- gaseous Hf(OH), name: hydroxohafnium: CCSD(T)//ωB97X-D3(BJ) (remark: not checked against measurements; not a one-electron transition, so may not be a spectrum's first strong band; more diffuse functions might bind the anion more; the ion is at best metastable) anion vertical detachment energy 0.05 eV
- gaseous RuF2(OH), name: difluoro(hydroxo)ruthenium: PBE0-D3(BJ)//ωB97X-D3(BJ) (remark: not checked against measurements; a ground state's spin is unsure; not a one-electron transition, so may not be a spectrum's first strong band) anion vertical detachment energy 3.03 eV
- gaseous HfCp2F2, name: bis(cyclopentadienyl)difluorohafnium: PBE0-D3(BJ)//ωB97X-D3(BJ) (remark: not checked against measurements; more diffuse functions might bind the anion more; the ion is at best metastable) anion vertical detachment energy 0.27 eV
- gaseous Ni(O)H, name: hydridooxonickel: r2SCAN-D4//ωB97X-D3(BJ) (remark: not checked against measurements) anion vertical detachment energy 2.79 eV